Calculated properties

compound; symmetry; case; method; remark; result
antipolar Pbca HfO₂ (201) slab in vacuum (8 cation layers); -; Miller indices referred to a 10.0 × 5.2 × 5.0 Å cell, clean surface; r2SCAN on r2SCAN+rVV10 geometries; not checked against measurements; "surface energy γ (mean of both faces) 1.73 J/m²; excess energy over the monoclinic bulk crystal (space group P21/c) 544.4 meV per cation; bulk energy difference ΔE, parent phase minus monoclinic (P21/c) phase 44.1 meV per cation; absolute vacuum-level difference between the two surfaces 0.00 eV"
freestanding Hf₀.₅Zr₀.₅O₂ membrane with (112) faces and 8 cation layers, derived from the tetragonal P42/nmc polymorph; -; indexed with a = 3.6 Å, b = 3.6 Å, c = 5.2 Å, alternating Hf/Zr layers, coverage of 3 HCl per 37 Å² surface cell on each side; one-shot HSE06 on r2SCAN+rVV10 orbitals and geometries; "not checked against measurements; it may have no barrier to the lower form; only metastable"; "surface energy γ (mean of both faces, relative to the crystal and free HCl at 0 K) -0.12 J/m²; energy with respect to the bulk monoclinic (P21/c) phase and isolated HCl at 0 K 90.9 meV per cation"
a free-standing (100) film of 6 cation layers cut from polar orthorhombic (Pca21) ZrO2; -; polar axis c, with 2 NH3 taken up on each face per 26 Å² cell; r2SCAN on r2SCAN+rVV10 geometries; not checked against measurements; "surface energy γ (mean of both faces, relative to the crystal and free NH3 at 0 K) 0.48 J/m²; energy with respect to the bulk monoclinic (P21/c) phase and isolated NH₃ at 0 K 179.0 meV per cation; bulk energy difference ΔE, parent phase minus monoclinic (P21/c) phase 50.0 meV per cation; E_ads per NH₃ on the clean slab (negative if exothermic) -0.822 eV"
AlMo₃; Pm3̄n; (111) facet, outer planes as cut: Mo3/Al/Mo3/Al at depths of 0.0/0.7/1.4/2.1 Å; rev-vdW-DF2; not checked against measurements; "surface energy γ (at mid-range chemical potentials) 3.54 J/m²; surface energy γ (Al-poor limit) 3.48 J/m²; surface energy γ (Al-rich limit) 3.59 J/m²"
TiSi₂; Fddd; (111) facet, outer planes as cut: Ti/Ti/Si/Si at depths of 0.0/0.9/1.3/2.2 Å, axes: 4.8 × 8.3 × 8.5 Å; optB88-vdW//rev-vdW-DF2; "not checked against measurements; in this method the crystal is unstable against its neighbouring phases"; surface energy γ (at mid-range chemical potentials) 3.27 J/m²
free-standing rutile (P42/mnm) TiO₂(110) slab with 3 cation layers; -; adsorbate-free; HSE06 on r2SCAN+rVV10 geometries; not checked against measurements; "surface energy γ (mean of both faces) 0.84 J/m²; absolute vacuum-level difference between the two surfaces 0.00 eV"